DFT results

crystal  space group  case  theory  remark  result
scheelite-type ScVO$_{4}$  I4$_{1}$/a  Te on the vanadium site, site fraction 1/4  SCAN+rVV10  -  total magnetic moment per cell 1 μB; largest local spin magnetic moment μ$_{spin}$ 0.490 μB
MoIr$_{5}$Al$_{4}$  P4/mmm  neutral Ir monovacancy (site 3 of 3), 40-atom simulation cell, with respect to the elemental phases  GGA-PBEsol  -  ΔE$_{f}$ 1.57 eV
SnGe$_{3}$Se$_{2}$Te$_{2}$  Cm  -  evGW0@r2SCAN  doubtful: the k-points may have missed a band edge, or a crossing of bands  calculated bandgap energy 0.34 eV
Ca$_{2}$Au$_{9}$Sn  C2/m  Cd on the Au site (6-fold site), site fraction 1/27  r²SCAN  doubtful: the cells may differ in a second way, such as a distortion that only some of them made, so their differences needn't come from the stated change  a 9.886 angstrom; b 5.624 angstrom; c 9.521 angstrom; average of the 6 shortest interatomic distances from the doping site 2.756 angstrom; relative variation of the volume per atom 1.204 %
Ag5Cu4  P-3m1  (10-10) surface, 9.6 Å film  GGA-PBEsol  -  E$_{surf}$ 1.15 J/m^2
Cd$_{4}$HfSnO$_{8}$  P2/m  neutral Cd self-interstitial, 28-atom simulation cell, with respect to the elemental phases  SevenNet-l3i5 (machine-learned potential)  -  ΔE$_{f}$ 2.87 eV
VTeI  P2$_{1}$/m  freestanding sheet, 1-layer slab  PET-OMat-S+D3(BJ) (machine-learned potential)  -  cleavage energy E$_{cl}$ 0.41 J/m^2
Ba$_{4}$Au$_{2}$AsP  P2/m  neutral As monovacancy, 32-atom simulation cell, with respect to the elemental phases  r2SCAN+D3(BJ)-ATM  -  ΔE$_{f}$ 2.78 eV
GaAl$_{4}$P$_{4}$As(100) surface  Imm2  7.8 Å slab  TPSS  doubtful: it includes the strain energy of another functional's geometry  E$_{surf}$ 0.84 J/m^2
TaCo$_{3}$(0001) surface  P6$_{3}$/mmc  10.3 Å slab  r²SCAN  -  electron work function 4.92 eV
BeZnTeSe  Pmc21  -  HSE  doubtful: it includes the strain energy of another functional's geometry  mixing enthalpy with respect to Pmc21 BeZnTe$_{2}$ and Pmc21 BeZnSe$_{2}$ 42.31 meV per atom
HfNi$_{2}$Si$_{2}$  I4/mmm  Pt on the Ni site, site fraction 1/10  SevenNet-l3i5 (machine-learned potential)  -  substitutional energy -0.07 eV
CoGaGe  P4/nmm  (100) surface, 7.8 Å film  r²SCAN  -  net magnetic moment μ 0.03 Bohr magnetons per atom
Cu$_{2}$CdSiO$_{4}$  Pmn2$_{1}$  -  r²SCAN  -  enthalpy of formation -1.55 eV per atom
Sr$_{2}$Pd$_{4}$Ge$_{3}$Si  P$\bar{4}$m2  Au on the Pd site (site 3 of 3), site fraction 1/16  r2SCAN+SOC  -  electronic density of states near the Fermi level (within about 0.4 eV) 0.459 states/eV per atom
RhPt$_{2}$(001) surface  I4$_{1}$/amd  17.4 Å slab  LDA  -  electron work function 5.78 eV
Ag$_{12}$InSn$_{3}$  P4/mmm  -  HSEsol  -  electronic density of states near the Fermi level (within about 0.4 eV) 0.279 states/eV per atom
CoPt2Pd  P4/mmm  (110) surface, 5.7 Å film  r²SCAN  -  mean nearest-neighbour (NN) spacing 2.629 angstrom; separation of the film's two opposite outermost atomic planes 3.982 angstrom; minimum distance between any two atoms 2.578 angstrom
LaPO$_{4}$  P2$_{1}$/c  neutral interstitial H, 24-atom simulation cell, with respect to the elemental phases  r2SCAN+rVV10  -  ΔE$_{f}$ 3.43 eV
Cs3RbK2Bi2  P3m1, #156  barium dopant on a rubidium site (BaRb), 1 out of 4  rMS-RPBEl  doubtful: it includes the strain energy of another functional's geometry  substitutional energy -0.19 eV
CsKHf$_{2}$Te$_{4}$  Pm  -  PET-OMat-S (machine-learned potential)  -  mixing enthalpy with respect to R3m KHfTe$_{2}$ and R3m CsHfTe$_{2}$ 8.713 meV per atom
LaCrAs$_{2}$  R$\bar{3}$m  -  GGA-PBEsol  -  polycrystalline longitudinal sound velocity 4.710 km s⁻¹; v$_{t}$ (polycrystal) 2.624 km s⁻¹; elastic Debye temperature θ$_{D}$ 316.0 K
YMnSiN(100) surface  P4/nmm  3.6 Å slab  GGA-PBEsol  -  net magnetic moment μ 0.12 Bohr magnetons per atom
Ba$_{3}$Ti$_{2}$PbO$_{9}$  P$\bar{3}$m1  neutral Ba self-interstitial, 30-atom simulation cell, with respect to the elemental phases  r2SCAN+rVV10  -  ΔE$_{f}$ 4.82 eV
CaMn$_{2}$NAs  Cmcm  neutral Ca monovacancy, periodic cell with 30 atoms  GAM  doubtful  total magnetic moment per cell 0.306 μB; largest local spin magnetic moment μ$_{spin}$ 3.650 μB
Ta$_{4}$Rh(110) surface  I4/m  15.1 Å slab  GGA-PBEsol  -  E$_{surf}$ 3.59 J/m^2
Cd$_{2}$HgO$_{3}$(010) surface  Imm2  21.7 Å slab  LDA  doubtful: it includes the strain energy of another functional's geometry  E$_{surf}$ 0.88 J/m^2
Y$_{3}$PdCu$_{2}$  P4/mmm  neutral Y monovacancy (next to 4 Cu and 4 Pd), periodic cell with 24 atoms  HSE  -  electronic density of states near the Fermi level (within about 0.4 eV) 0.590 states/eV per atom
Sn2S3Te  -  neutral S vacancy (site 1 of 2) in a sheet, 36-atom cell  r²SCAN  -  thickness excluding van der Waals radii 3.992 angstrom; average outward relaxation of the first-neighbor shell around the defect 0.156 angstrom; displacement d$_{max}$ of the most displaced host atom 0.475 angstrom
V$_{5}$Mo$_{2}$(100) surface  C2/m  13.4 Å slab  HSE  -  calculated bandgap energy 0.00 eV
Mn$_{2}$Ni$_{3}$Si  P6$_{3}$/mmc  Al on the Si site, site fraction 1/6  GGA-PBEsol  -  electronic density of states near the Fermi level (within about 0.4 eV) 0.710 states/eV per atom; spin polarization P close to the Fermi level -24.23 %; total magnetic moment per cell 47.59 μB; largest local spin magnetic moment μ$_{spin}$ 3.472 μB
Mg$_{2}$InPN$_{4}$  Pmn2$_{1}$  Ge on the In site, site fraction 1/8  r2SCAN+D3(BJ)-ATM  doubtful: it includes the strain energy of another functional's geometry  substitutional energy 1.40 eV